| Formula | Symmetry | System | Method | Remark | Bulk modulus B [GPa] | experiment |
|---|---|---|---|---|---|---|
| B2 nickel monoaluminide | - | - | PET-OMAD-S (machine-learned potential) | - | 156 | bulk modulus 166 GPa |
| GaSb | P63mc | on the lattice of InSb | r²SCAN+D3(BJ) | - | 18 | unstrained GaSb (zincblende, F-43m): bulk modulus 56 GPa |
| Co₂PtNi₂ | #160 | - | EAM (force field) | - | 179 | - |
| In₂GaAs₃ | #119 | - | PET-MAD-S 1.6 (machine-learned potential) | - | 57 | - |
| Bi₅SbTe₆ | #156 | - | PET-MAD-S 1.6+D3(BJ) (machine-learned potential) | - | 31 | - |
| CuScHfTiO₆ | #146 | - | SevenNet-l3i5 (machine-learned potential) | - | 139 | - |
| YSc₂N₃ | #164 | - | PBE | - | 182 | - |
| MgLu₂In | #225 | - | PBEsol | - | 61 | - |
| MgCoO₂ | #47 | - | rigid-ion Morse (force field) | - | 164 | - |
| Ag₅Ge₂ | #166 | - | MACE-MPA-0 (machine-learned potential) | - | 72 | - |
| HfAl | P4/mmm | - | PBEsol | - | 115 | - |
| PbNi2O3 | Cmmm | - | MACE-MPA-0 (machine-learned potential) | doubtful: it relaxed to a cell whose proportions differ from the given one's by over 8% | 104 | - |
| zirconium germanate | #13 | - | rigid-ion Morse (force field) | - | 205 | ZrGeO4 (I41/a): bulk modulus 238 GPa |
| Ga₂AlP₃ | #119 | on the lattice of Ga2AlAs3 | LDA | - | 52 | - |
| Fe₃CoNi₂ | #12 | - | EAM (force field) | - | 140 | - |
| GeSSe | #1 | - | SevenNet-0 (machine-learned potential) | doubtful: it relaxed to a cell whose proportions differ from the given one's by over 8% | 15 | - |